crystal; case; functional; remark; E_f (q = +1) [eV]; E_f (q = -1) [eV]
low-density amorphous InGaZnO4 (4.75 g/cm³) with one O atom replaced by F; at an O site originally bonded to Ga at 1.86 Å, Ga at 1.89 Å, In at 2.23 Å, Fermi level at the conduction band minimum, against ½F2 and ½O2; DFT-r2SCAN; "a learned potential made the glass; not checked against measurements; one site in one model"; -0.82; 0.27